| compound | symmetry | method | result |
|---|---|---|---|
| GeIn<sub>3</sub>Pd<sub>4</sub>Sr<sub>2</sub> | P-4m2, no. 115 | DFT-r2SCAN | Pd 4d orbital occupancy per atom 9.4; band center ε_4d − E<sub>F</sub> of occupied Pd states -3.11 eV; In 5s orbital occupancy per atom 1.3; band center ε_5s − E<sub>F</sub> of occupied In states -5.71 eV; In 5p orbital occupancy per atom 2.2; band center ε_5p − E<sub>F</sub> of occupied In states -2.48 eV |
| GeLaSi | I-4m2, no. 119 | DFT-r2SCAN | La 5d orbital occupancy per atom 2.2; band center ε_5d − E<sub>F</sub> of occupied La states -2.59 eV; La 4f orbital occupancy per atom 0.2; band center ε_4f − E<sub>F</sub> of occupied La states -1.49 eV; Ge 4s orbital occupancy per atom 1.4; band center ε_4s − E<sub>F</sub> of occupied Ge states -8.72 eV |
| CuHfMoZr | F-43m, no. 216 | DFT-r2SCAN | Hf 5d orbital occupancy per atom 3.0; band center ε_5d − E<sub>F</sub> of occupied Hf states -2.05 eV; Zr 4d orbital occupancy per atom 3.1; band center ε_4d − E<sub>F</sub> of occupied Zr states -2.08 eV; Mo 4d orbital occupancy per atom 5.6; band center ε_4d − E<sub>F</sub> of occupied Mo states -1.57 eV |
| AlGaRu<sub>2</sub> | P4/mmm, no. 123 | DFT-r2SCAN | Ru 4d orbital occupancy per atom 7.5; band center ε_4d − E<sub>F</sub> of occupied Ru states -2.12 eV; Ga 4s orbital occupancy per atom 0.9; band center ε_4s − E<sub>F</sub> of occupied Ga states -7.52 eV; Ga 4p orbital occupancy per atom 2.1; band center ε_4p − E<sub>F</sub> of occupied Ga states -3.87 eV |
| Ga<sub>2</sub>GeLaPt | I4mm, no. 107 | DFT-r2SCAN | Ge 4p orbital occupancy per atom 2.7; band center ε_4p − E<sub>F</sub> of occupied Ge states -3.17 eV |
| Sc2ZrIr3 | P4/mmm | DFT-r2SCAN | Sc 3d orbital occupancy per atom 1.9; band center ε_3d − E<sub>F</sub> of occupied Sc states -3.09 eV; Zr 4d orbital occupancy per atom 3.0; band center ε_4d − E<sub>F</sub> of occupied Zr states -3.56 eV; Ir 5d orbital occupancy per atom 8.0; band center ε_5d − E<sub>F</sub> of occupied Ir states -3.28 eV |
| Bi<sub>6</sub>Cl<sub>3</sub>FO<sub>7</sub> | Pnma, no. 62 | DFT-r2SCAN | Cl 3p orbital occupancy per atom 5.6; DOS-weighted average of E − E<sub>VBM</sub> over occupied Cl 3p states -1.80 eV; F 2p orbital occupancy per atom 5.6; DOS-weighted average of E − E<sub>VBM</sub> over occupied F 2p states -3.63 eV |
| AlC<sub>2</sub>Hf<sub>4</sub>In | P-3m1, no. 164 | DFT-r2SCAN | Hf 5d orbital occupancy per atom 2.9; band center ε_5d − E<sub>F</sub> of occupied Hf states -2.71 eV; In 5s orbital occupancy per atom 1.1; band center ε_5s − E<sub>F</sub> of occupied In states -5.47 eV; In 5p orbital occupancy per atom 2.3; band center ε_5p − E<sub>F</sub> of occupied In states -2.64 eV |
| cis-Cl<sub>2</sub>H<sub>6</sub>N<sub>2</sub>Pt | - | r2SCAN+rVV10 | Pt 5d orbital occupancy per atom 8.6; DOS-weighted average of E − E<sub>VBM</sub> over occupied Pt 5d states -2.49 eV; N 2p orbital occupancy per atom 4.2; DOS-weighted average of E − E<sub>VBM</sub> over occupied N 2p states -7.89 eV; H 1s orbital occupancy per atom 0.5; DOS-weighted average of E − E<sub>VBM</sub> over occupied H 1s states -8.66 eV |
| GdGe₂Ru₂ | I4/mmm | DFT-r2SCAN | Ge 4s orbital occupancy per atom 1.3; band center ε_4s − E<sub>F</sub> of occupied Ge states -9.30 eV; Ge 4p orbital occupancy per atom 2.8; band center ε_4p − E<sub>F</sub> of occupied Ge states -3.50 eV |
| Rb2CoAuO4 | Amm2 | r2SCAN+U | Rb 4p orbital occupancy per atom 6.0; DOS-weighted average of E − E<sub>VBM</sub> over occupied Rb 4p states -9.53 eV; Co 3d orbital occupancy per atom 7.0; DOS-weighted average of E − E<sub>VBM</sub> over occupied Co 3d states -3.04 eV; Au 5d orbital occupancy per atom 8.8; DOS-weighted average of E − E<sub>VBM</sub> over occupied Au 5d states -3.62 eV |
| AgNbRb<sub>2</sub>Te<sub>4</sub> | Fddd, no. 70 | r2SCAN+rVV10 | Rb 4p orbital occupancy per atom 6.0; DOS-weighted average of E − E<sub>VBM</sub> over occupied Rb 4p states -11.14 eV; Ag 4d orbital occupancy per atom 9.8; DOS-weighted average of E − E<sub>VBM</sub> over occupied Ag 4d states -4.09 eV; Nb 4d orbital occupancy per atom 4.2; DOS-weighted average of E − E<sub>VBM</sub> over occupied Nb 4d states -2.12 eV |